Relaxed structures from a DFT study of the aqueous cleavage of the Si-Si bond of SiF3-SiF3 (a cluster model of silicon) by F⁻; 3 further explicit waters

They can include metastable forms and fragments. Learned potentials proposed many of the starting structures.

The reactants' complex (7 F, 6 H, 3 O and 2 Si atoms, charge -1, singlet), relaxed in B3LYP-D4 in a continuum of water:
18
pbc="F F F"
F 2.425 1.208 -0.977
Si 0.995 0.752 -0.384
F 0.108 0.699 -1.723
F 0.513 2.041 0.428
Si 1.162 -1.304 0.604
F 0.812 -1.54 2.146
F 2.677 -1.852 0.494
F 0.364 -2.431 -0.218
F -2.948 -0.715 -0.83
O -1.059 -0.212 0.636
O -2.998 0.721 -2.975
O 2.554 0.756 1.902
H 3.418 0.339 2.048
H -1.394 0.203 1.444
H -1.873 -0.426 0.021
H -3.003 0.16 -2.146
H -3.923 0.759 -3.257
H 2.17 0.843 2.788

The products' complex (7 F, 6 H, 3 O and 2 Si atoms, charge -1, singlet), relaxed in B3LYP-D4 in a continuum of water:
18
pbc="F F F"
F 0.679 -0.176 2.62
Si 1.119 -1.096 1.337
F 2.591 -1.818 1.389
F 0.444 -2.448 2.081
Si -2.453 -0.275 0.215
F -3.946 0.312 0.222
F -2.371 -1.11 1.567
F -1.543 1.024 0.354
F 1.893 0.291 0.672
O 0.115 -1.263 0.036
O 1.301 2.419 -0.919
O 0.347 0.195 -2.255
H 1.04 -0.112 -2.86
H 0.307 -0.717 -0.767
H -2.287 -1.039 -1.004
H 0.592 2.972 -0.557
H 1.507 1.775 -0.21
H 0.666 1.067 -1.921

An intermediate (7 F, 6 H, 3 O and 2 Si atoms, charge -1, singlet), relaxed in B3LYP-D4 in a continuum of water:
18
pbc="F F F"
F -0.098 1.712 -0.571
Si 0.089 1.408 1.111
F -0.049 3.012 1.405
F 0.14 1.091 2.788
Si -1.824 0.06 1.005
F -2.125 -0.632 -0.416
F -3.183 0.866 1.331
F -1.854 -1.169 2.046
F 0.287 -3.072 0.084
O 0.225 0.112 -2.806
O 1.617 0.799 0.844
O 1.63 -1.324 -0.948
H -0.004 0.749 -2.1
H 1.721 -0.585 -0.302
H 1.133 -0.918 -1.702
H 2.082 0.516 1.647
H 0.833 -2.34 -0.346
H -0.62 -0.284 -3.069

An intermediate (7 F, 6 H, 3 O and 2 Si atoms, charge -1, singlet), relaxed in B3LYP-D4 in a continuum of water:
18
pbc="F F F"
F 0.882 -2.104 -1.098
Si 0.911 -0.453 -0.713
F 0.716 1.168 -0.259
F 2.492 -0.24 -1.244
Si -0.042 0.068 -2.834
F -0.861 -1.126 -3.582
F 0.966 0.557 -4.019
F -1.148 1.265 -2.84
F 1.415 -0.833 0.868
O -1.711 0.766 1.858
O 0.722 0.635 3.071
O -0.926 -0.7 -0.126
H -0.889 0.787 2.413
H -2.384 0.333 2.406
H 1.093 0.155 2.299
H 1.194 1.481 3.092
H -1.265 -0.133 0.653
H -1.164 -1.624 0.053

An intermediate (7 F, 6 H, 3 O and 2 Si atoms, charge -1, singlet), relaxed in B3LYP-D4 in a continuum of water:
18
pbc="F F F"
F -2.746 -1.477 0.316
Si -2.297 0.042 0.689
F -1.835 -0.438 2.221
F -3.43 1.03 1.314
Si 2.374 -2.022 -1.226
F 2.076 -0.642 -2.2
F 0.781 -2.165 -0.693
F 2.892 -1.103 0.127
F -2.665 0.56 -0.858
O 0.301 1.361 -1.731
O 1.274 0.156 1.914
O -0.7 0.587 0.434
H 0.939 0.655 -1.978
H 0.095 0.421 1.099
H 1.693 0.981 2.208
H -0.336 1.404 -2.462
H -0.343 0.924 -0.491
H 1.926 -0.274 1.316

An intermediate (7 F, 6 H, 3 O and 2 Si atoms, charge -1, singlet), relaxed in B3LYP-D4 in a continuum of water:
18
pbc="F F F"
F -0.649 2.706 -0.326
Si -1.444 1.552 -1.162
F -2.914 2.107 -0.547
F 0.034 0.998 -1.782
Si 1.505 -0.343 3.001
F 2.621 -0.306 1.707
F 0.672 -1.737 2.409
F 0.434 0.749 2.299
F -1.917 1.943 -2.674
O -0.071 -1.898 -0.111
O 1.991 -0.729 -0.952
O -1.721 0.023 -0.532
H 1.505 0.053 -1.286
H -0.765 -1.16 -0.273
H 2.358 -0.457 -0.085
H 0.818 -1.508 -0.512
H -2.554 -0.072 -0.044
H 0.096 -1.922 0.869

An intermediate (7 F, 6 H, 3 O and 2 Si atoms, charge -1, singlet), relaxed in B3LYP-D4 in a continuum of water:
18
pbc="F F F"
F 0.275 1.246 -1.643
Si -0.163 1.81 -0.175
F 1.328 1.217 0.483
F 0.343 3.347 0.055
Si -1.223 0.678 1.552
F -2.828 0.54 1.576
F -0.605 -0.705 2.102
F -1.016 1.613 2.878
F -1.656 2.333 -0.778
O -1.644 -0.902 -0.375
O 0.474 -2.315 -1.331
O 2.41 -1.291 0.303
H -0.88 -1.4 -0.767
H -2.128 -0.536 -1.131
H 1.231 -1.974 -0.791
H 0.686 -2.067 -2.244
H 2.101 -0.364 0.379
H 3.293 -1.231 -0.092

A reactant or product on its own (6 F and 2 Si atoms, singlet), relaxed in B3LYP-D4 in a continuum of water:
8
pbc="F F F"
F 0.834 2.094 0.349
Si 0.911 0.518 0.508
F 0.963 0.189 2.059
F 2.277 0.031 -0.137
Si -0.911 -0.517 -0.508
F -0.817 -2.096 -0.377
F -0.982 -0.163 -2.053
F -2.276 -0.056 0.158
